Recoil-free γ-ray resonance absorption by antimony-121 in PtCa3Sb2 (Pnma) was studied in r²SCAN+rVV10, where its mean IS (vs. InSb) equals 1.60 mm/s.
Within r2SCAN, recoil-free γ-ray resonance absorption by antimony-121 in Ni3NbMg2Sb3 (Cc) is found to have a mean IS (vs. InSb) of 2.41 mm/s.
Within r2SCAN, recoil-free γ-ray resonance absorption by antimony-121 in CaSb3F15 (P212121) is found to have a mean IS (vs. InSb) of 4.81 mm/s.
Recoil-free γ-ray resonance absorption by antimony-121 in CuCaSrSb2 (Cmc21) was studied in r²SCAN+rVV10, where its mean IS (vs. InSb) equals 1.03 mm/s.